- MnRh2IrO8 (Cmmm): r2SCAN+U ⟨V_Bader⟩(Mn) 6.8 Å3, ⟨V_Bader⟩(Rh) 10.8 Å3, ⟨V_Bader⟩(Ir) 11.5 Å3, ⟨V_Bader⟩(O) 10.3 Å3
- K4CrO4(NO3)2 (P21/c): r²SCAN number of electrons in occupied 3p states per K atom 6.0, centre of gravity of the occupied K 3p states with respect to the top of the valence band -11.22 eV, number of electrons in occupied 3d states per Cr atom 3.9, centre of gravity of the occupied Cr 3d states with respect to the top of the valence band -3.36 eV, number of electrons in occupied 2p states per N atom 1.8, centre of gravity of the occupied N 2p states with respect to the top of the valence band -7.68 eV
- monoclinic Cs3UCl6 (P21/c, no. 14): r2SCAN+U distance to the convex hull 16 meV/atom, ρ_calc 3.49 g/cm^3
- tetragonal Ba2RhAu3Sn4 (P-4m2, no. 115): r²SCAN formation energy from the elements -0.62 eV/atom